compound, symmetry, case, method, density of states within about 0.2 eV of the Fermi level [states/eV per atom]
TaTi2S2Se4, "Cm, No. 8", -0.5% biaxial strain in the (001) plane, HSE06+D3(BJ), 0.333